Calculated properties

We ran B3LYP-D3(BJ) on HF + CF₃COOH (T = 120 °C, p = 5000 Pa) (remark: the pressure is the additive's, beside 1,000 Pa of HF) and found that its additive-assisted transition-state energy on nitride is -0.46 eV and its oxide TS energy (with additive) is 0.26 eV.